We ran DFT-PBEsol on FeTi2 (I4/mmm, no. 139) and found that its elastic Debye temperature θD is 468.7 K.
When a neutral Sr vacancy in Sr2CrTaO6 (I4/m) (30-atom cell, from the pure elements) is calculated with DFT-r2SCAN (remark: not the ground state; doubtful: the run may have ended in a false, metastable or unconverged electronic or spin state), the energy of formation is 7.54 eV.
When Ti8C3N2 (C2/m, no. 12) is calculated with DFT-PBEsol, the density of states within about 0.4 eV of the Fermi energy is 0.464 states/eV per atom, the GH is 119.0 GPa, the Young's modulus (Voigt–Reuss–Hill average) is 293.6 GPa, the polycrystalline Poisson's ratio ν (Hill average) is 0.233, the longitudinal sound speed in the polycrystalline material is 8.399 km s⁻¹ and the isotropic aggregate VS is 4.953 km s⁻¹.
We ran r²SCAN-L on BiSc5Te4 (Immm, no. 71) and found that its density of states within about 0.4 eV of the Fermi energy is 0.791 states/eV per atom.